| Crystal | Space group | System | Functional | Remark | Result |
|---|---|---|---|---|---|
| LaMg₈Sb₆ | R3̄ | - | PET-OMat-S (machine-learned potential) | - | modulus of rigidity (Hill average) 18.26 GPa; Hill Young's modulus EH 47.62 GPa; C11 64.19 GPa; C12 34.43 GPa; C13 26.91 GPa; C33 60.15 GPa |
| Ga3Al3P4As2 | Cm | Ge substituting for Ga (site 3 of 3), 1 in 9 | rVV10 | - | theoretical maximum bandgap in the neighbourhood of the Fermi energy 0.689 eV; theoretical occupied-unoccupied gap 0.000 eV |
| Mn₂SrF₆ | P3̄1m | (101̄1)-oriented surface, 14.0-Å-thick slab | HISS | - | EA 1.8 eV |
| Ga₂GeBi | I4̄2d | (1 1 0)-oriented surface, 4.2-Å-thick slab | HISS | doubtful: it includes the strain energy of another functional's geometry | surface energy σ 0.5 J/m2 |